Computed values

clean Ru(0001) surface, reaction Ru(tmm)(CO)3 → C7H5O3Ru* + H* (by C-H scission; Ru(tmm)(CO)3 = tricarbonyl(trimethylenemethane)ruthenium) at a full inhibitor layer of (dimethylamino)trimethylsilane (bound by SiMe3(NMe2) → SiC5H14N* + ½ H2; 1.9 per nm²), surface cell area 1.57 nm², p = 10 Pa / transition-state theory on rev-vdW-DF2//r2SCAN+rVV10 (remark: not checked against measurements; from a constrained structure, not a true saddle; the inhibitors move aside, over an unknown barrier; the rate leaves out the wait in a deeper state, so may be far too fast; the top may be a constrained point on the way into the layer; with estimated vibrations) / log10 of the net rate per site in s⁻¹ at 150 °C, ignoring competing reactions: -16.6 / log10 of the net rate per site in s⁻¹ at 250 °C, ignoring competing reactions: -13.7 / log10 of the net rate per site in s⁻¹ at 350 °C, ignoring competing reactions: -11.7
amorphous HfO2 bearing 6.7 OH groups per square nanometer, F atom (bonded to C, and to Hf of the surface) of intact adsorbed hexafluoroacetylacetone (enol), adsorbed at an areal density of 0.84/nm² / r2SCAN+rVV10 (remark: one small patch, and a learned potential made the glass; at best metastable, as a reacted form is lower; a bond of the surface opens) / F–C bond length: 1.38 angstrom / distance from adsorbate F to the bonded surface Hf atom: 2.46 angstrom / height relative to the topmost heavy atom of the surface before adsorption: 0.1 angstrom
gas-phase ion-pair formation e⁻ + Si(NMe2)2(OEt) → Si(NMe2)2⁺ + OEt⁻ + e⁻ / ωB97M-V//ωB97X-D3(BJ) (remark: not checked against measurements) / 0 K thermochemical threshold energy: 8.73 eV
CH3CH2CH2CH2(ads) on TiSi2(021) (C49 structure, Si termination, a < c < b) / rev-vdW-DF2 / minimum bond length from adsorbed-species carbon to surface silicon: 1.93 angstrom / minimum bond length from adsorbed-species hydrogen to surface titanium: 2.10 angstrom / longest C–C bond in the adsorbed species: 1.54 angstrom
dissociative attachment of a free electron to CoCl2Br (gas phase, products CoCl2⁻ and Br) / CCSD(T)//ωB97X-D3(BJ) (remark: not checked against measurements; some of this molecule's thresholds have a large triples correction) / 0 K thermochemical threshold energy: -1.21 eV
electron-impact ion-pair formation from gas-phase RuH2Cl2 giving rearranged RuH2Cl⁺ and Cl⁻ / r2SCAN-D4//ωB97X-D3(BJ) (remark: not checked against measurements; a ground state's spin is unsure) / 0 K thermochemical threshold energy: 8.76 eV
adsorbed RhF3 on Al/Rh-terminated RhAl(110) / RPBE//rev-vdW-DF2 (remark: the same calculation in rev-vdW-DF2 missed its lab check on binding energies; some starts fell apart, so it may be short-lived) / adsorption free energy in the harmonic approximation at 200 °C and 10 Pa: -2.47 eV / adsorption free energy in the harmonic approximation at 300 °C and 10 Pa: -2.18 eV / adsorption free energy in the harmonic approximation at 400 °C and 10 Pa: -1.90 eV
hydroxylated α-Al2O3(0001) with 15.3 bridging OH/nm², reaction O-H* + O-SiHCl2* → (O)2SiHCl* + HCl (later ligand exchange; following O-H* + SiHCl3 → O-SiHCl2* + HCl; the grafted Si is bonded to one O of the surface), cell cross-section 1.37 nm² parallel to the surface / r2SCAN+rVV10 (remark: not checked against measurements) / reaction energy to the separated products: 0.64 eV / energy of reaction to the adsorbed products (desorption not included): 0.30 eV / desorption energy of the gaseous product: 0.35 eV
[Mn(C4H4O6)(H2O)3](aq), octahedral, sextet, ligand bound by 1 alcohol OH and 2 carboxyl O, protonated at alcohol O and coordinated alcohol O; ligand, in any protonation state: L-tartrate / B3LYP-D4/C-PCM with no outer waters / highest normal-mode frequency (harmonic): 3831 cm^-1
amorphous Ta2O5 with 4.7 OH per nm², reaction O-H* + Hf(NMe2)4 → O-Hf(NMe2)3* + HNMe2 (Hf(NMe2)4 = tetrakis(dimethylamido)hafnium) at a full inhibitor layer of acetylacetone (enol) (bound by Hacac + OH* → C5H7O2* + H2O; 3.1 per nm²), less one molecule per cell,, 1.27 nm² cell, gas at 10 Pa / transition-state theory on ωB97M-V//r2SCAN+rVV10 (remark: not checked against measurements; one patch of a glass that a learned potential made; other bonds change too; the slab has a lower form; with estimated vibrations) / log10 of the net rate per site in s⁻¹ at 150 °C, ignoring competing reactions: 4.1 / log10 of the net rate per site in s⁻¹ at 250 °C, ignoring competing reactions: 4.1 / log10 of the net rate per site in s⁻¹ at 350 °C, ignoring competing reactions: 4.0
amorphous In-Ga-O with In:Ga = 2:1, O atom (bonded to 4 In; to 3 In without the defect; 2.80 Å from the defect) at interstitial H (charge -1; as a hydroxyl; nearest metals Ga at 2.4 Å, In at 2.5 Å, Ga at 2.6 Å, In at 2.6 Å and In at 2.7 Å) / DFT (r2SCAN) (remark: such values missed their lab check; a learned potential made the glass; metals trap two of the electrons, and in HSE06 such forms are almost never as stable as charge +1) / electric quadrupole coupling constant C_Q of the O-17 nucleus: -2.51 MHz / electric field gradient asymmetry parameter: 0.53
[Mg(C3H2O4)(H2O)4](aq), octahedral, singlet, ligand bound by 2 carboxyl O; ligand, in any protonation state: malonate / ωB97M-V/SMD//B3LYP-D4 with no outer waters / WBI of the Mg–O bond to the ligand's carboxyl group: 0.11 / Wiberg bond order between Mg and coordinated water: 0.09
gas-phase dissociative ionization e⁻ + MoCl3(NEt2) → MoCl2(NEt2) + Cl⁺ + 2 e⁻ / PBE0-D3(BJ)//ωB97X-D3(BJ) (remark: not checked against measurements) / 0 K thermochemical threshold energy: 16.39 eV
aqueous [Pt(NH3)(OH)(H2O)2]⁺, square planar, singlet / B3LYP-D4/C-PCM with no outer waters / d(Pt–NH3): 2.023 angstrom / Pt–OOH distance: 1.980 angstrom / min. Pt–water bond length: 2.095 angstrom / longest Pt–O(H2O) bond: 2.110 angstrom
reactant complex of the gas-phase ligand exchange Pt(acac)2 + AlCl3 → Pt(acac)Cl + Al(acac)Cl2, singlet; acac: acetylacetonate / ωB97X-D3(BJ) / entropy relative to the separated reactants at 298 K and 1 bar: -167.3 J/(mol K) / sum of Hirshfeld atomic charges Σq over the fragment from reactant 1: 0.39 e
Zr6CoAs2 (space group No. 189), relaxed using the r2SCAN functional / r2SCAN + SOC / Sharvin conductance per unit area through the (0001) plane: 0.770 ×10¹⁵ S/m² / Sharvin conductance per unit area through the (10-10) plane: 0.276 ×10¹⁵ S/m² / Sharvin conductance per unit area through the (11-20) plane: 0.278 ×10¹⁵ S/m² / Sharvin conductance per unit area through the (10-11) plane: 0.689 ×10¹⁵ S/m²
gas-phase dissociation SiMe2(nPr)⁺ → SiMe(nPr)⁺ + CH3 / ωB97M-V//ωB97X-D3(BJ) (remark: not checked against measurements) / dissociation energy at 0 K: 4.20 eV
InGaZnO4 in the amorphous state, O atom (bonded to 2 Ga and 1 Zn; 3.38 Å from the defect) at interstitial H (charge +1; as a hydroxyl; nearest metals Ga at 2.4 Å, In at 2.6 Å, Ga at 2.8 Å, Ga at 2.9 Å and Zn at 3.0 Å) / LAK on r2SCAN geometries (remark: such values missed their lab check; a learned potential made the glass; includes a lasting rearrangement of the glass) / electric quadrupole coupling constant C_Q of the O-17 nucleus: 5.51 MHz
β-Si3N4(0001) surface with 6.0 NH2 groups and 6.0 NH groups per nm², etch step (*N)2(*NH)SiF + H2S(g) → (*N)2SiF(SH)···*NH2 (H2S adding across the Si-N back bond (to *NH)), computational cell spanning 1.50 nm² in the surface plane / transition-state theory on HSE06-D3(BJ)//r2SCAN+rVV10 with a CCSD(T) cluster correction (remark: r2SCAN+rVV10 missed its lab check on barriers) / log10(r/s⁻¹) for barrier crossing per vacant site from the gas at 1 Torr and 25 °C: -20.9 / log10(r/s⁻¹) for barrier crossing per vacant site from the gas at 1 Torr and 250 °C: -11.3 / log10(r/s⁻¹) for barrier crossing per vacant site from the gas at 1 Torr and 600 °C: -6.1 / base-10 logarithm of the first-order rate constant in s⁻¹ for reaction of the adsorbed reactant at 25 °C: -15.7 / base-10 logarithm of the first-order rate constant in s⁻¹ for reaction of the adsorbed reactant at 250 °C: -4.4 / base-10 logarithm of the first-order rate constant in s⁻¹ for reaction of the adsorbed reactant at 600 °C: 1.6
HfSiO4 (space group I41/amd), vacancy of O next to a vacancy of O, charge +1, spin 1/2, about C2v symmetry, nucleus: Hf with 6 O at 2.09 to 2.21 Å, 2.93 Å from the atom with the most spin / hybrid DFT (HSE06) (remark: hardly checked against measurements for such a metal; the orbital term is left out, and may be large; the isotropic part lacks core polarization) / ¹⁷⁷Hf isotropic hyperfine parameter a_iso: -31.5 MHz / axial hyperfine constant b of hafnium-177 with A∥ = a + 2b: 3.10 MHz
the reaction cyclo[C(CHC)CHCHCHCH]* → cyclo[C(CC)CHCHCHCH]* + H* on Mo(110) / rev-vdW-DF2 (remark: not checked against measurements) / energy change of the surface reaction, each species adsorbed on its own: -0.19 eV
H2 molecule at an interstitial site in amorphous InGaZnO with an In:Ga:Zn ratio of 3:1:2, electron chemical potential at the CBM, H2 gas reservoir / DD-PBE0 (remark: a learned potential made the glass; not checked against measurements) / standard deviation of the formation energy of intact H2 over void-adjacent sites in charge state 0: 0.17 eV
the reaction SiI2* → SiI* + I* on Si-terminated PtSi(011) (axes b < a < c) / r2SCAN+rVV10//rev-vdW-DF2 (remark: the same calculation in rev-vdW-DF2 missed its lab check) / intrinsic activation energy of the surface step, from the adsorbed reactant: 0.03 eV / saddle-point energy with respect to the gaseous reactant: -2.58 eV
iridium, substitutional magnesium atom paired with the vacancy (Mg_Ir–V_Ir), at the lowest point of the migration energy curve / DFT (r2SCAN) (remark: the same calculation in PBEsol missed its lab check) / defect relaxation volume: -4.0 Å³
the aqueous cleavage of the Ge-Si bond of Ge(GeH3)(SiH3)(OH)-SiH3 (a cluster model of SiGe) by OH⁻, 3 further explicit waters, etchant at 1 mol/L, associative path / LC-ωPBE-D3(BJ)/SMD//B3LYP-D4 (remark: this method missed its lab check; the change with temperature is unreliable; ωB97M-V's barriers for Ge and SiGe are far above those from measured etch rates) / log10 of the Eyring rate constant per bond (s⁻¹) at 80 °C and 1 M etchant: -3.4
gas-phase dissociation SeH(NMe2) → Se(NMe2) + H / B2GP-PLYP-D3(BJ)//ωB97X-D3(BJ) (remark: not checked against measurements) / D_0: 2.61 eV
single Cl-for-O substitution in an amorphous oxide with cation composition In:Ga:Zn = 1:1:2, on a fourfold O site with Zn (1.97, 2.07 Å) and In (2.13, 2.29 Å) neighbors in the pristine host, Fermi energy at the conduction band edge, with respect to ½Cl2 and ½O2 / hybrid DFT (HSE06) (remark: a learned potential made the glass; not checked against measurements; one site in one model) / energy of formation for charge state +1: 1.71 eV
Cl substituting for Al at the Σ3 (112)[1-10] symmetric tilt grain boundary in L12 Al3Sc, substituting for Al 0.4 Å from the boundary plane, one solute atom per 1.64 nm² / DFT (r2SCAN) (remark: not checked against measurements) / ΔE_seg from a substitutional site in bulk Al3Sc (negative = attractive): -1.47 eV
bond scission in COOH* to give CO* and OH* on the N-terminated ε-TaN(10-11) slab / rev-vdW-DF2 (remark: not checked against measurements) / energy change of the surface reaction, each species adsorbed on its own: -0.96 eV
Sr2GeN2 (space group Cmce), r2SCAN structure, axes a < b < c / r2SCAN + Boltzmann transport with a constant mean free path (remark: this method missed its lab check; its Fermi surface is small, so slight doping could change this greatly; the mean Hall coefficient's sign depends on the scattering that is assumed; the bands' parts of the mean Hall coefficient nearly cancel, so unequal scattering could change even its sign; so anisotropic that a polycrystal's value can lie far from the mean) / 295 K ordinary Hall coeff. (low field, B along a, − for electrons, + for holes): 223 ×10⁻¹⁰ m³/C / 295 K ordinary Hall coeff. (low field, B along b, − for electrons, + for holes): -23.1 ×10⁻¹⁰ m³/C / low-field ordinary RH (295 K, H ∥ c): -282 ×10⁻¹⁰ m³/C / ordinary Hall coefficient R0 in the weak-field limit at 295 K, averaged over directions (negative for electron-like carriers): -27.4 ×10⁻¹⁰ m³/C
aluminum antimonide (space group No. 216), twin lamella three spacings thick on (111), for the two interfaces together / LDA on r2SCAN geometries (remark: not checked against measurements) / fault energy per unit area: 19.4 mJ/m²
the aqueous oxidation of the Ge-Si bond of GeH(SiH3)(OH)-SiH3 (a cluster model of SiGe) by HO2⁻, 3 further explicit waters, etchant at 1 mol/L, an alternative to the lowest path found, multistep oxidation / LC-ωPBE-D3(BJ)/SMD//B3LYP-D4 (remark: this method missed its lab check; the vibrations don't confirm a saddle; ωB97M-V's barriers for Ge and SiGe are far above those from measured etch rates) / effective activation Gibbs energy at 25 °C (maximum rise above the lowest preceding minimum, reactants included): 67.7 kJ/mol